Task: estimate the DFT (LDA) result for neutral antisite Co on the Ni sublattice (Co_Ni) in AlNiCo₂ [P4/mmm, tetragonal] (supercell size: 32 atoms).
Answer: DOS within ~0.4 eV of EF 1.328 states/eV per atom, near-EF spin polarization -51.58 %, net spin magnetic moment per cell 21.86 μ_B and maximum site-projected spin moment 1.212 μ_B

Task: estimate the HISS result for a neutral Nb self-interstitial (Nbᵢ) in Nb₂PdSe₆ [C2/m, monoclinic] (supercell size: 27 atoms).
Answer: DOS within ~0.4 eV of EF 0.205 states/eV per atom

Q: What does TM give for PdNbTaS₆ [Cm, monoclinic]?
A: The DOS within ~0.4 eV of EF is 0.144 states/eV per atom.

Task: estimate the DFT (r2SCAN) result for a Rh substitutional on Co (Rh_Co) (site 1 of 3) in Co₄IrRu₂Ti [C2/m, monoclinic] (substitution level 1/16).
Answer: DOS within ~0.4 eV of EF 1.168 states/eV per atom

Q: What does DFT (LDA) give for FeAlY₂I₂ [Cm, monoclinic]?
A: The DOS within ~0.4 eV of EF is 0.743 states/eV per atom, the near-EF spin polarization is -15.15 % and the maximum site-projected spin moment is 0.580 μ_B.

Q: What does vdW-DF-cx give for a Sn substitutional on As (Sn_As) in AuLaAs [P6₃/mmc, hexagonal] (substitution level 1/8)?
A: The DOS within ~0.4 eV of EF is 0.655 states/eV per atom.

Task: estimate the DFT (r2SCAN) result for a neutral Te vacancy in Y2BiTe [R-3m] (28-atom cell).
Answer: DOS within ~0.4 eV of EF 0.427 states/eV per atom

Task: estimate the SOGGA result for a Cd substitutional on In (Cd_In) in InPdPtLa [R3m, rhombohedral] (substitution level 1/8).
Answer: DOS within ~0.4 eV of EF 0.498 states/eV per atom

Task: estimate the DFT-PBEsol result for a neutral vacant Cu site (Vac_Cu) (site 1 of 3) in Al₂Cu₃Ti₅ [P3m1, trigonal] (supercell size: 40 atoms).
Answer: DOS within ~0.4 eV of EF 0.882 states/eV per atom

Q: What does DFT-PBEsol give for a neutral vacant Zn site (Vac_Zn) in ZnHf₅ [P4/mmm, tetragonal] (supercell size: 24 atoms)?
A: The DOS within ~0.4 eV of EF is 1.135 states/eV per atom.

Q: What does r2SCAN+SOC give for BiSn₂Au₃ [P2₁/m, monoclinic]?
A: The DOS within ~0.4 eV of EF is 0.406 states/eV per atom.

Task: estimate the r2SCAN+D3(BJ) result for Ga substituting for Ir in VIr3 [Pm-3m] (1 in 24).
Answer: DOS within ~0.4 eV of EF 0.622 states/eV per atom

Q: What does hybrid DFT (HSE06) give for an Ag substitutional on Mg (Ag_Mg) in In₄CuMg [I4/mcm, tetragonal] (substitution level 1/4) (remark: doubtful)?
A: The DOS within ~0.4 eV of EF is 0.289 states/eV per atom.

Q: What does DFT-PBEsol give for a neutral vacant P site (Vac_P) in Ni₂La₂SbP [P-6m2, hexagonal] (supercell size: 24 atoms)?
A: The DOS within ~0.4 eV of EF is 0.637 states/eV per atom.

Task: estimate the DFT-PBEsol result for Zn₅Sc₄Lu₂Si [C2/m, monoclinic].
Answer: DOS within ~0.4 eV of EF 0.706 states/eV per atom and mixing energy relative to Sc₆Zn₅Si and Lu₆Zn₅Si in the Cmmm structure 9.150 meV/atom

Task: estimate the hybrid DFT (HSE06) result for neutral He in an interstitial position (Heᵢ) in Al₈RhY₂ [P4/mmm, tetragonal] (supercell size: 33 atoms).
Answer: DOS within ~0.4 eV of EF 0.238 states/eV per atom

Task: estimate the hybrid DFT (HSE06) result for a W substitutional on Pt (W_Pt) in damiaoite (In₂Pt) (substitution level 1/8).
Answer: DOS within ~0.4 eV of EF 0.376 states/eV per atom

Task: estimate the DFT-PBEsol result for neutral antisite Ti on the Ta sublattice (Ti_Ta) in CoTa₂Ti₂ [I4/mmm, tetragonal] (supercell size: 25 atoms).
Answer: DOS within ~0.4 eV of EF 1.182 states/eV per atom, near-EF spin polarization -1.38 % and maximum site-projected spin moment 0.379 μ_B

Task: estimate the hybrid DFT (HSE06) result for a neutral vacant Ge site (Vac_Ge) in Ba₄GeP [P4/mmm, tetragonal] (supercell size: 24 atoms) (remark: doubtful: the average over energy may be far from the value at the Fermi level itself, and can even change the other way).
Answer: DOS within ~0.4 eV of EF 0.608 states/eV per atom

Task: estimate the HSE06+D3(BJ) result for Ga substituting for Pt (site 1 of 3) in TaPt3Se6Te2 [P3m1] (1 in 9).
Answer: DOS within ~0.4 eV of EF 0.248 states/eV per atom

Task: estimate the rev-vdW-DF2 result for a neutral vacant Rh site (Vac_Rh) (site 1 of 3) in PdRh₃Y₄ [P4/mmm, tetragonal] (supercell size: 32 atoms).
Answer: DOS within ~0.4 eV of EF 0.522 states/eV per atom

Q: What does hybrid DFT (HSE06) give for CoSc₂SiGe [C2/m, monoclinic]?
A: The DOS within ~0.4 eV of EF is 0.423 states/eV per atom.

Q: What does AM05 give for BaMgZn2Al2 [P-3m1]?
A: The DOS within ~0.4 eV of EF is 0.472 states/eV per atom.

Task: estimate the DFT (r2SCAN) result for a Pb substitutional on Sn (Pb_Sn) (9-fold site) in Sn₄Rh₆La [P-6m2, hexagonal] (substitution level 1/12).
Answer: DOS within ~0.4 eV of EF 0.472 states/eV per atom

Task: estimate the hybrid DFT (HSE06) result for a neutral vacant Ru site (Vac_Ru) in AgRuO₃ [Pmmm, orthorhombic] (supercell size: 30 atoms).
Answer: DOS within ~0.4 eV of EF 0.216 states/eV per atom

Task: estimate the optPBE-vdW result for a Ru substitutional on vanadium (Ru_V) (7-fold site) in V₅S₄ [I4/m, tetragonal] (Ru doping level: 6.67%).
Answer: DOS within ~0.4 eV of EF 0.659 states/eV per atom

Task: estimate the DFT-PBEsol result for neutral antisite Sb on the Sn sublattice (Sb_Sn) (next to 11 Ag and 1 Cu) in Sn₃CuAg₁₁Sb [Pmm2, orthorhombic] (supercell size: 32 atoms).
Answer: DOS within ~0.4 eV of EF 0.255 states/eV per atom

Task: estimate the DFT-PBEsol result for a Sb substitutional on Sn (Sb_Sn) in Sn₂IrZr₆ [P-62m, hexagonal] (substitution level 1/6).
Answer: DOS within ~0.4 eV of EF 0.968 states/eV per atom

Task: estimate the DFT (r2SCAN) result for Ru₃CoSc₄C₈ [I-42m, tetragonal].
Answer: DOS within ~0.4 eV of EF 0.421 states/eV per atom and mixing energy relative to ScRuC₂ and ScCoC₂ in the P4/nmm structure -0.707 meV/atom

Q: What does MS0 give for Ca2Pt4Zn3Ga [P-4m2]?
A: The DOS within ~0.4 eV of EF is 0.312 states/eV per atom.

Task: estimate the DFT (LDA) result for Ta₄C₂Se₃S [Pm, monoclinic].
Answer: DOS within ~0.4 eV of EF 0.224 states/eV per atom

Task: estimate the r2SCAN+SOC result for Rh₆SrSbAs₃ [P-6m2, hexagonal].
Answer: DOS within ~0.4 eV of EF 0.487 states/eV per atom